ωB97X-D3(BJ) gives gaseous SiCl2(OSiMe3) (name: dichloro(trimethylsiloxo)silicon) a Hirshfeld charge of the central Si atom of 0.36 e, a Hirshfeld charge on each Cl atom of -0.12 e, a Hirshfeld charge on the trimethylsiloxo ligand of -0.12 e, a Hirshfeld spin population on the central Si atom of 0.69, a Hirshfeld spin population on each Cl atom of 0.12 and a Hirshfeld spin population on the trimethylsiloxo ligand of 0.07.
ωB97X-D3(BJ) gives gaseous SiH3SiH⁻ (doublet, anion of: silylsilylene) a Hirshfeld charge of the central Si atom of -0.47 e, a q_Hirshfeld(terminal H on central Si) of -0.15 e, a Hirshfeld group charge q(silyl) of -0.38 e, a Hirshfeld spin population on the central Si atom of 0.80, a Hirshfeld spin on the terminal H bound directly to the central Si of 0.03 and a Hirshfeld spin population of the silyl group of 0.17.
ωB97X-D3(BJ) predicts that gaseous Si2H5⁺ (singlet, cation of: disilanyl radical) has a Hirshfeld charge of the central Si atom of 0.67 e, a q_Hirshfeld of each terminal H on the central Si of 0.01 e and a Hirshfeld group charge q(silyl) of 0.32 e.
ωB97X-D3(BJ) gives gaseous Si(SiH3)2 (name: bis(silyl)silicon) a Hirshfeld charge of the central Si atom of 0.08 e and a Hirshfeld charge on each silyl ligand of -0.04 e.